Simulation summary

Task: estimate the r²SCAN result for a Si vacancy near the SiO₂/4H-SiC(0001) and (000-1) interfaces (3.2 Å inside 4H-SiC from interface 1, where its Si face (0001) meets SiO₂, site bonded to 4 C) (remark: one site in one model; one charge is only metastable; the same calculation in HSE06 missed its lab check).
Answer: ε(-3/-4) − E_VBM, 4H-SiC 2.89 eV